First-principles data

Crystal & System & Method & Remark & Result \\
\hline
OH/H-terminated Si(100)-(2×1) (one of each per dimer, all OH on the same side of the dimer row) & O atom (in C2H4O; bonded to C, and to Si of the surface) of reacted MeCHO (inserted into a surface Si-Si bond), at a coverage of 0.85/nm² & HSE06 ΔSCF on r2SCAN+rVV10 geometries & not checked against measurements; other products may be lower & core-level O 1s binding-energy shift (relative to O bonded to C in gaseous MeCHO) -2.38 eV \\
4H-SiC (P63mc) with P on 2.08% of the C sites (1.0×10²¹ cm⁻³) & periodic array of neutral dopants, site beside 4 Si (hexagonal), at the undoped r2SCAN lattice, site symmetry 3m, no spin-orbit coupling & r²SCAN & not checked against measurements; another form is close in energy, and other methods may prefer it & free-electron-to-donor ratio n/ND 1 \\